[PBEsol] LaNiBP [P4/nmm, tetragonal], (100) face, d_slab = 10.1 Å: electron work function = 3.5 eV
[PBE] Li₂O [Fm3̄m, cubic], (111) face, d_slab = 5.3 Å: EA = 1.1 eV
[SevenNet-l3i5 (machine-learned potential)] monoclinic ZrO₂ [P2₁/c, monoclinic], (010) face, d_slab = 10.4 Å: E_surf = 2.0 J m⁻² [experimental value: ZrO2 (monoclinic, P21/c): mean surface energy = 2.9 J/m² (surface enthalpy, hydrated surface, averaged over facets, calorimetry on nanoparticles)]
[PBE+D3(BJ)] ZrSnSe4 [P2/m]: mean interlayer spacing ⟨d⟩ = 5.958 Å
[PBEsol] TiSiO₄ [Pmc2₁, orthorhombic] (remark: without LO-TO splitting): highest optical phonon frequency at Γ = 1147 cm^-1
[PET-OMat-S (machine-learned potential)] ordered PbS₀.₈Se₀.₂ [R3̄m, rhombohedral]: ΔHf = -0.6 eV/atom
[PBE] Pd₃Fe [Pmmn, orthorhombic], (100) face, d_slab = 6.7 Å: E_surf = 1.5 J m⁻²
[PBE+D3(BJ)] ordered W₀.₅Mo₀.₅O₂ [P6̄m2, hexagonal], V_W× center, 24-atom simulation cell, with respect to the elemental phases: E_form = 5.2 eV
[PBEsol] TiGe₃O₈ [P3m1, trigonal]: mass density = 2.509 g cm⁻³, average distance from Ti to its 4 nearest neighbors = 1.787 Å
[PBEsol] MgZnCd₃In₃ [P1, triclinic] (remark: doubtful: the cell and its end members may not have kept one structure): ΔE_mix vs. Cm Mg₂Cd₃In₃ and Cm Zn₂Cd₃In₃ = 7.949 meV atom⁻¹
[r2SCAN+SOC] ordered Ta₀.₅Nb₀.₅P [Imm2, orthorhombic], (010) face, d_slab = 5.0 Å (remark: doubtful: it includes the strain energy of another functional's geometry): E_surf = 2.9 J m⁻²
[WC] LaScSi [I4/mmm], (100) surface, 6.5 Å film: electron work function = 2.6 eV
[PBE+D3(BJ)] MoSSe [P-6m2], Sb substituting for Se, 1 in 8: unit-cell parameter a = 3.207 Å, cell parameter along the c axis = 12.55 Å, average distance from the dopant site to its 3 nearest neighbors = 2.766 Å, lattice volume change on a per-atom basis = 1.047 %
[LDA] ordered Si₀.₅Sn₀.₅ [P6₃mc, hexagonal], (112̄0) face, hydrogen-terminated film, 8.5 Å thick: VBM depth below vacuum = 4.9 eV
[PBE] ordered ZrSnS₃.₅Se₀.₅ [Cm, monoclinic], As_S center (site 5 of 5), 1 out of 14: unit-cell parameter a = 13.32 Å, lattice parameter b = 7.615 Å, cell parameter along the c axis = 7.310 Å, average distance from the dopant site to its 3 nearest neighbors = 2.794 Å, lattice volume change on a per-atom basis = 2.704 %
[PBEsol] ordered Zr₀.₅Ti₀.₅O₂ [P2₁, monoclinic], (001) face, d_slab = 5.1 Å: VBM depth below vacuum = 4.5 eV